Co$_{2}$NbIn (No. 225) | r²SCAN | maximum atomic magnetic moment μ$_{max}$ 1.23 μB | magnetisation μ$_{0M}$ 0.40 T | Fermi-level spin polarization magnitude 95 % | energy by which FM order is favored over the best competing order 29 meV per magnetic atom
LiCu$_{3}$HfTe$_{4}$ (No. 215) | r²SCAN | high-frequency dielectric constant ε$_{∞}$ (r2SCAN) 7.45
K$_{4}$Ta$_{5}$W$_{10}$N$_{20}$ (No. 38) | r2SCAN+rVV10 | cell volume per atom 11.6 Å³/atom
Mg$_{2}$GeO$_{4}$ (magnesium orthogermanate) (No. 91) | HSE06 | high-frequency dielectric constant 3.06 | minimum optical phonon frequency at q = 0 145 1/cm | max. Gamma-point phonon frequency (incl. LO/TO splitting) 777 1/cm
LaNiZn (Pnma), (101) surface | RPBE | adsorption energy of intact N$_{2}$ (RPBE) -0.51 eV
ordered Mg$_{0.6}$Hg$_{0.4}$Se (No. 119) | HSE06 | calculated minimum direct band gap 1.45 eV | calculated band gap with SOC 1.35 eV
Tc$_{2}$NiRu (No. 63), neutral Ni vacancy | r²SCAN | vacancy-induced change in total magnetic moment 0.00 μB
L21 Co$_{2}$MnAl(2 1 0) slab | r²SCAN | E$_{vac}$ − E$_{F}$ 4.34 eV